First-principles data

Task: estimate the PBEsol result for substitutional Se on the As site (Se(As)) (next to 2 Ga and 2 In) in In₂GaAs₃ (I4̄m2) (sublattice concentration 1/15).
Answer: energy of substitution 0.01 eV

Q: What does PBEsol give for substitutional Zn on the In site (Zn(In)) in InSb (P3m1) (sublattice concentration 1/18) (remark: doubtful)?
A: The energy of substitution is 0.34 eV.

Q: What does MACE-MPA-0 (machine-learned potential) give for Fe substituting for W (site 1 of 2) in W2MoVS8 (Pmm2) (1 in 4) (remark: doubtful: it includes the strain energy of another functional's geometry)?
A: The energy of substitution is 2.34 eV.

Q: What does PET-OMat-S+D3(BJ) (machine-learned potential) give for substitutional Bi on the Se site (Bi(Se)) in SnWS₃Se (P3m1) (-1% (0001) epitaxial strain, dopant fraction 1/4)?
A: The energy of substitution is 1.74 eV.

Q: What does r²SCAN give for substitutional Al on the Si site (Al(Si)) in ZrSiC₂ (R3m) (sublattice concentration 1/7)?
A: The energy of substitution is 0.67 eV.

Q: What does SevenNet-0+D3(BJ) (machine-learned potential) give for substitutional P on the Se site (P(Se)) (next to 3 Mo) in ordered W₀.₅Mo₀.₅Se₂ (P6̄m2) (-1.6% (0001) epitaxial strain, dopant fraction 1/16)?
A: The energy of substitution is 0.51 eV.

Q: What does PET-OMAD-S (machine-learned potential) give for Cl substituting for S in Bi4SeS (P-3m1) (1 in 6) (remark: doubtful: it includes the strain energy of another functional's geometry)?
A: The energy of substitution is -0.93 eV.

Task: estimate the PBEsol result for Mg substituting for Al in GaAlN2 (R3m) (1 in 7).
Answer: energy of substitution 3.14 eV

Q: What does r2SCAN+rVV10 give for substitutional As on the Si site (As(Si)) (next to 4 Si) in GeSi₂ (P3m1) (sublattice concentration 1/36)?
A: The energy of substitution is 0.51 eV.

Q: What does r²SCAN give for substitutional Al on the Mg site (Al(Mg)) in Mg₃Ni₃As₄ (R3m) (sublattice concentration 1/9) (remark: doubtful: it includes the strain energy of another functional's geometry)?
A: The energy of substitution is 0.73 eV.

Task: estimate the RPBE result for Fe substituting for Ir in IrO2 (Pa-3) (1 in 8) (remark: doubtful: it includes the strain energy of another functional's geometry).
Answer: energy of substitution -1.09 eV

Task: estimate the PBEsol result for substitutional Bi on the Ge site (Bi(Ge)) (next to 1 Ge and 3 Sn) in ordered Sn₀.₂₅Ge₀.₇₅ (P3m1) (sublattice concentration 1/27).
Answer: energy of substitution 0.93 eV

Q: What does PET-MAD-S 1.6 (machine-learned potential) give for Sb substituting for Pb in PbCdS2 (R-3m) (1 in 7)?
A: The energy of substitution is 1.30 eV.

Q: What does PBEsol give for substitutional Ti on the Zr site (Ti(Zr)) in BeZrB (P6̄m2) (sublattice concentration 1/8)?
A: The energy of substitution is 0.44 eV.

Q: What does PBEsol give for substitutional vanadium on the Zr site in Zr₃O (P6₃22) (sublattice concentration 1/18)?
A: The energy of substitution is 1.22 eV.

Task: estimate the revPBE result for substitutional Te on the S site (Te(S)) in HfSSe (P2₁/m) (sublattice concentration 1/8) (remark: doubtful: it includes the strain energy of another functional's geometry).
Answer: energy of substitution 1.03 eV